Calculated properties

We ran B3LYP-D4/C-PCM with 12 explicit outer waters on the monoanion [B(OH)₄]⁻ in water solution (singlet, tetrahedral structure) and found that its average B–O distance to the hydroxo ligands is 1.480 angstrom, its average number of H-bonds donated to outer-shell waters is 3.3 and its mean count of accepted hydrogen bonds from outer-sphere water is 6.7.